First-principles data

a shorted capacitor of polar (Pca21) Hf0.5Zr0.5O2 (001) between Mo(110) electrodes, 8 cation planes thick, ordered alloy, at +2% biaxial strain, bcc Mo strained to fit the film, abrupt single-domain model, polarization counted from cubic fluorite, planes counted from the interface that the polarization points away from
functional: r2SCAN+rVV10
remark: not checked against measurements
average Bader charge of the cations in cation plane 7: 2.66 e
average Bader charge of the cations in cation plane 8: 2.27 e

a shorted capacitor of wurtzite Al0.67Sc0.33N (0001) between Al(111) electrodes, 8 cation planes thick, ordered alloy with zigzag chains of the rarer cation, fcc Al strained to fit the film, abrupt single-domain model, with 2/3 N added for each outermost cation at its top interface, polarized away from the top interface, planes counted from the interface that the polarization points away from
functional: r2SCAN+rVV10
remark: not checked against measurements; an electrode reconstructed
average Bader charge of the cations in cation plane 7: 2.23 e
average Bader charge of the cations in cation plane 8: 2.05 e

a shorted capacitor of wurtzite Al0.67Sc0.33N (0001) between Ti-ended TiN(111) electrodes, 16 cation planes thick, ordered alloy with zigzag chains of the rarer cation, rock-salt TiN strained to fit the film, abrupt single-domain model, planes counted from the interface that the polarization points away from
functional: r2SCAN+rVV10
remark: not checked against measurements; the electrode is strained by up to 5.6%
average Bader charge of the cations in cation plane 7: 2.23 e
average Bader charge of the cations in cation plane 8: 2.23 e
average Bader charge of the cations in cation plane 9: 2.23 e
average Bader charge of the cations in cation plane 10: 2.23 e
average Bader charge of the cations in cation plane 11: 2.23 e
average Bader charge of the cations in cation plane 12: 2.23 e

short-circuited V(110)/ZrO2(001)/V(110) capacitor with a polar Pca2_1 film, 8 cation planes thick, bcc V strained to fit the film, abrupt single-domain model, polarization counted from cubic fluorite, planes counted from the interface that the polarization points away from
functional: r2SCAN+rVV10
remark: not checked against measurements
average Bader charge of the cations in cation plane 7: 2.65 e
average Bader charge of the cations in cation plane 8: 2.05 e

wurtzite-type Al0.75Y0.25N(0001) capacitor with N-terminated NbN(111) electrodes at zero bias, 8-cation-layer monodomain film, minority cations ordered in zigzag chains, sharp interfaces, NaCl-type NbN electrodes strained to the film lattice, layer index increasing in the direction of the polarization
functional: r2SCAN+rVV10
remark: not checked against measurements; the electrode is strained by up to 7.4%; an electrode reconstructed
average Bader charge of the cations in cation plane 7: 2.28 e
average Bader charge of the cations in cation plane 8: 2.28 e

short-circuited thin-film capacitor of (001)-oriented P4mm BaTiO3 contacted by the RuO2 planes of two SrRuO3(001) electrodes, 13 cation planes thick, ending in BaO, cubic perovskite SrRuO3 strained to fit the film, abrupt single-domain model, planes counted from the interface that the polarization points away from
functional: r2SCAN+rVV10
remark: not checked against measurements
average Bader charge of the cations in cation plane 7: 1.56 e
average Bader charge of the cations in cation plane 8: 2.31 e
average Bader charge of the cations in cation plane 9: 1.56 e
average Bader charge of the cations in cation plane 10: 2.31 e
average Bader charge of the cations in cation plane 11: 1.56 e
average Bader charge of the cations in cation plane 12: 2.29 e

short-circuited Ru(0001)/wurtzite AlN(0001)/Ru(0001) capacitor, 8 cation planes thick, hcp Ru strained to fit the film, abrupt single-domain model, planes counted from the interface that the polarization points away from
functional: r2SCAN+rVV10
remark: not checked against measurements
average Bader charge of the cations in cation plane 7: 2.40 e
average Bader charge of the cations in cation plane 8: 2.28 e

a shorted capacitor of tetragonal (P4mm) PbTiO3 (001) between SrO-ended SrRuO3(001) electrodes, 17 cation planes thick, ending in TiO2, cubic perovskite SrRuO3 strained to fit the film, abrupt single-domain model, with Sn in place of all the outermost cations at its top interface, polarized toward the top interface, planes counted from the interface that the polarization points away from
functional: r2SCAN+rVV10
remark: not checked against measurements
average Bader charge of the cations in cation plane 7: 2.32 e
average Bader charge of the cations in cation plane 8: 1.44 e
average Bader charge of the cations in cation plane 9: 2.32 e
average Bader charge of the cations in cation plane 10: 1.44 e
average Bader charge of the cations in cation plane 11: 2.32 e
average Bader charge of the cations in cation plane 12: 1.44 e

wurtzite-phase Al0.67Sc0.33N(0001) layer between two platinum (111) contacts held at the same potential, single-domain ordered alloy film of 10 cation planes, less abundant cation in zigzag chains, atomically sharp contacts to fcc platinum strained to the film, first plane at the interface P points away from
functional: r2SCAN+rVV10
remark: not checked against measurements
average Bader charge of the cations in cation plane 7: 2.23 e
average Bader charge of the cations in cation plane 8: 2.23 e
average Bader charge of the cations in cation plane 9: 2.23 e
average Bader charge of the cations in cation plane 10: 2.19 e

ferroelectric Pca2_1 Hf0.5Zr0.5O2(001) film sandwiched between Ti-terminated TiN(111) electrodes under short-circuit conditions, 8 cation planes thick, ordered alloy, rock-salt TiN strained to fit the film, abrupt single-domain model, polarization counted from cubic fluorite, with 1/2 O added for each outermost cation at its top interface, polarized away from the top interface, planes counted from the interface that the polarization points away from
functional: r2SCAN+rVV10
remark: not checked against measurements; the film became distorted at an interface
average Bader charge of the cations in cation plane 7: 2.53 e
average Bader charge of the cations in cation plane 8: 1.96 e

short-circuited Co(0001)/wurtzite GaN(0001)/Co(0001) capacitor, 8 cation planes thick, hcp Co strained to fit the film, abrupt single-domain model, planes counted from the interface that the polarization points away from
functional: r2SCAN+rVV10
remark: not checked against measurements; an electrode reconstructed
average Bader charge of the cations in cation plane 7: 1.61 e
average Bader charge of the cations in cation plane 8: 1.29 e

wurtzite-phase GaN(0001) layer between two aluminum (111) contacts held at the same potential, 8 cation planes thick, fcc Al strained to fit the film, single domain, planes counted from the interface that the polarization points away from
functional: r2SCAN+rVV10
remark: not checked against measurements; an electrode reconstructed; an interface reacted
average Bader charge of the cations in cation plane 7: 1.61 e
average Bader charge of the cations in cation plane 8: 1.05 e

short-circuited SrVO3(001)/Hf0.5Zr0.5O2(001)/SrVO3(001) capacitor with a polar Pca2_1 film and VO2-terminated electrodes, 8 cation planes thick, ordered alloy, cubic perovskite SrVO3 strained to fit the film, abrupt single-domain model, polarization counted from cubic fluorite, planes counted from the interface that the polarization points away from
functional: r2SCAN+rVV10
remark: not checked against measurements; the electrode is strained by up to 6.8%; an electrode reconstructed
average Bader charge of the cations in cation plane 7: 2.68 e
average Bader charge of the cations in cation plane 8: 2.65 e

tetragonal (P4mm) KNbO3(001) sandwiched between short-circuited Al(001) electrodes, 17 cation planes thick, ending in KO, fcc Al strained to fit the film, abrupt single-domain model, planes counted from the interface that the polarization points away from
functional: r2SCAN+rVV10
remark: not checked against measurements; an electrode reconstructed
average Bader charge of the cations in cation plane 7: 0.83 e
average Bader charge of the cations in cation plane 8: 2.85 e
average Bader charge of the cations in cation plane 9: 0.83 e
average Bader charge of the cations in cation plane 10: 2.84 e
average Bader charge of the cations in cation plane 11: 0.83 e
average Bader charge of the cations in cation plane 12: 2.83 e

a shorted capacitor of wurtzite AlN (0001) between Pt(111) electrodes, 12 cation planes thick, fcc Pt strained to fit the film, abrupt single-domain model, planes counted from the interface that the polarization points away from
functional: r2SCAN+rVV10
remark: not checked against measurements; an electrode reconstructed
average Bader charge of the cations in cation plane 7: 2.40 e
average Bader charge of the cations in cation plane 8: 2.40 e
average Bader charge of the cations in cation plane 9: 2.40 e
average Bader charge of the cations in cation plane 10: 2.40 e
average Bader charge of the cations in cation plane 11: 2.40 e
average Bader charge of the cations in cation plane 12: 2.35 e

ferroelectric Pca2_1 ZrO2(001) film sandwiched between N-terminated WN(0001) electrodes under short-circuit conditions, NiAs-structure WN strained onto a film of 8 cation planes, atomically abrupt contacts, single-domain state, zero of polarization at cubic fluorite, plane numbering follows the polarization direction
functional: r2SCAN+rVV10
remark: not checked against measurements; the electrode is strained by up to 6.8%; an electrode reconstructed
average Bader charge of the cations in cation plane 7: 2.68 e
average Bader charge of the cations in cation plane 8: 2.60 e

shorted Hf0.5Zr0.5O2-based FeCAP (Pca21 phase, (001) orientation) with WSi2(001) electrodes terminated by silicon, 8 cation planes thick, ordered alloy, tetragonal WSi2 strained to fit the film, abrupt single-domain model, polarization counted from cubic fluorite, polarized from bottom to top, with one O moved from the film's outermost layer into the electrode at the top interface, one per 53 Å², neutral cell, planes counted from the interface that the polarization points away from
functional: r2SCAN+rVV10
remark: not checked against measurements
average Bader charge of the cations in cation plane 7: 2.66 e
average Bader charge of the cations in cation plane 8: 2.26 e

short-circuited thin-film capacitor of (001)-oriented P4mm PbTiO3 contacted by the SrO planes of two SrIrO3(001) electrodes, 17 cation planes thick, ending in TiO2, cubic perovskite SrIrO3 strained to fit the film, abrupt single-domain model, planes counted from the interface that the polarization points away from
functional: r2SCAN+rVV10
remark: not checked against measurements
average Bader charge of the cations in cation plane 7: 2.31 e
average Bader charge of the cations in cation plane 8: 1.44 e
average Bader charge of the cations in cation plane 9: 2.31 e
average Bader charge of the cations in cation plane 10: 1.44 e
average Bader charge of the cations in cation plane 11: 2.31 e
average Bader charge of the cations in cation plane 12: 1.44 e

a shorted capacitor of polar (Pca21) HfO2 (001) between Ta(110) electrodes, 8 cation planes thick, bcc Ta strained to fit the film, abrupt single-domain model, polarization counted from cubic fluorite, planes counted from the interface that the polarization points away from
functional: r2SCAN+rVV10
remark: not checked against measurements
average Bader charge of the cations in cation plane 7: 2.65 e
average Bader charge of the cations in cation plane 8: 2.21 e

a shorted capacitor of wurtzite Al0.67Sc0.33N (0001) between Mo(110) electrodes, 8 cation planes thick, ordered alloy with zigzag chains of the rarer cation, bcc Mo strained to fit the film, abrupt single-domain model, planes counted from the interface that the polarization points away from
functional: r2SCAN+rVV10
remark: not checked against measurements
average Bader charge of the cations in cation plane 7: 2.22 e
average Bader charge of the cations in cation plane 8: 2.03 e

tetragonal (P4mm) BaTiO3(001) sandwiched between short-circuited Ag(001) electrodes, 16 cation planes thick, ending in TiO2 below and BaO above, fcc Ag strained to fit the film, abrupt single-domain model, polarized toward the top interface, planes counted from the interface that the polarization points away from
functional: r2SCAN+rVV10
remark: not checked against measurements
average Bader charge of the cations in cation plane 7: 2.29 e
average Bader charge of the cations in cation plane 8: 1.56 e
average Bader charge of the cations in cation plane 9: 2.29 e
average Bader charge of the cations in cation plane 10: 1.56 e
average Bader charge of the cations in cation plane 11: 2.29 e
average Bader charge of the cations in cation plane 12: 1.56 e

tetragonal (P4mm) BaTiO3(001) sandwiched between short-circuited Pt(001) electrodes, 17 cation planes thick, ending in TiO2, at -2% biaxial strain, fcc Pt strained to fit the film, abrupt single-domain model, planes counted from the interface that the polarization points away from
functional: r2SCAN+rVV10
remark: not checked against measurements
average Bader charge of the cations in cation plane 7: 2.28 e
average Bader charge of the cations in cation plane 8: 1.56 e
average Bader charge of the cations in cation plane 9: 2.28 e
average Bader charge of the cations in cation plane 10: 1.56 e
average Bader charge of the cations in cation plane 11: 2.28 e
average Bader charge of the cations in cation plane 12: 1.56 e

a shorted capacitor of polar (Pca21) Hf0.5Zr0.5O2 (001) between W(110) electrodes, 8 cation planes thick, ordered alloy, bcc W strained to fit the film, abrupt single-domain model, polarization counted from cubic fluorite, with 1/6 O added for each outermost cation at its top interface, polarized toward the top interface, planes counted from the interface that the polarization points away from
functional: r2SCAN+rVV10
remark: not checked against measurements
average Bader charge of the cations in cation plane 7: 2.66 e
average Bader charge of the cations in cation plane 8: 2.34 e

wurtzite-type Ga0.67Sc0.33N(0001) capacitor with N-terminated NbN(111) electrodes at zero bias, 8-cation-layer monodomain film, minority cations ordered in zigzag chains, sharp interfaces, NaCl-type NbN electrodes strained to the film lattice, layer index increasing in the direction of the polarization
functional: r2SCAN+rVV10
remark: not checked against measurements; the electrode is strained by up to 6.2%; an electrode reconstructed
average Bader charge of the cations in cation plane 7: 1.70 e
average Bader charge of the cations in cation plane 8: 1.72 e